First-principles data

Compound & Space group & Case & Functional & Remark & Electron effective mass [m_e] & experiment \\
\hline
Mo₂W₂S₇Se & No. 156 & -1% biaxial strain in the (0001) plane & PBEsol & - & 0.57 & - \\
ordered Ga₀.₇₅Al₀.₂₅As & No. 25 & -2% biaxial strain in the (100) plane & MS2 & doubtful & 0.16 & - \\
ScInO₃ & No. 12 & - & PBE & - & 0.41 & - \\
GaCsTe₂ & No. 15 & -1% biaxial strain in the (010) plane & PBEsol & doubtful & 0.40 & - \\
arsenopyrite-type RuSbS & - & +1.5% uniaxial strain along [010], other dimensions held & PBE & - & 0.66 & - \\
TiK₄Se₄ & No. 215 & - & PBE & doubtful & 1.80 & - \\
ordered PbS₀.₅Se₀.₅ & No. 59 & - & PBEsol & doubtful & 0.12 & - \\
ordered Mg₀.₂₅Zn₀.₇₅O & No. 38 & - & PBE & - & 0.22 & - \\
CdMg3Sn2O8 & Imm2 & - & PBEsol & - & 0.26 & - \\
BaSrPbSnO6 & P3m1 & - & PBE & - & 0.46 & - \\
hafnium(IV) sulfide & No. 227 & -2% biaxial strain in the (111) plane & PBE & - & 0.29 & - \\
Zn₆K₂O₇ & No. 136 & -1.5% biaxial strain in the (100) plane & r2SCAN & - & 0.27 & - \\
Ge2Bi2S5 & Cm & - & PBEsol & - & 0.20 & - \\
Na2HgI4 & I-4 & - & r2SCAN & - & 0.55 & - \\
fluorite CdF2 & Fm-3m & - & r2SCAN & - & 0.40 & electron mass 0.4 m_e \\
InGa3N4 & Pm & - & SCAN & - & 0.13 & - \\
scandium orthoaluminate & No. 155 & - & PBE & - & 1.83 & - \\
ScYSi₂O₇ & No. 5 & +1.6% biaxial strain in the (100) plane, other dimensions held & PBEsol & - & 1.98 & - \\
GaIn₂AlO₆ & No. 146 & - & vdW-DF-cx & - & 0.21 & - \\
rock-salt lithium chloride & No. 225 & -2% biaxial strain in the (001) plane & PBEsol & - & 0.47 & - \\
titanium orthosilicate & No. 216 & - & r2SCAN & - & 3.88 & - \\
NbHf₂IrO₈ & No. 35 & - & LDA & doubtful & 0.62 & - \\
Si & I-43m & at 2 GPa & GLLB-SC & - & 0.51 & Si (phase not stated) at ambient pressure: electron mass 0.19 m_e (light electrons (smaller of two masses)) \\
VTaO₅ & No. 11 & at 1.5 GPa & r2SCAN+rVV10 & doubtful & 3.02 & - \\
Cd3HgZn2S6 & Cm & - & PBE & - & 0.11 & - \\
ordered ZnS₀.₆Se₀.₄ & No. 160 & - & PBEsol & - & 0.14 & - \\
In₆GaP₇ & No. 160 & - & LDA & - & 0.05 & - \\
ordered Ge₀.₅Si₀.₅O₂ & No. 5 & +1.5% uniaxial strain along [100] & PBEsol & - & 0.59 & - \\
Ba2ZrTiO6 & P4/mmm & -1% biaxial strain in the (110) plane & PBEsol & - & 0.58 & - \\
ordered Si₂.₅Ge₀.₅N₄ & No. 9 & +1% biaxial strain in the (001) plane & PBEsol & - & 0.49 & - \\
HfZnNa₂O₄ & No. 12 & - & PBE & - & 0.36 & - \\
AlGaInAs₃ & No. 156 & - & rSCAN & - & 0.06 & - \\